Simulation summary

formula & symmetry & theory & mean Bader charge on rubidium atoms [e] & mean Bader charge on plutonium atoms [e] & mean Bader charge on titanium atoms [e] & mean Bader charge on sulfur atoms [e] \\
\hline
Rb$_{2}$Pu$_{2}$TiS$_{6}$ & C2/m, #12 & r2SCAN+rVV10 & 0.82 & 1.81 & 1.89 & -1.19 \\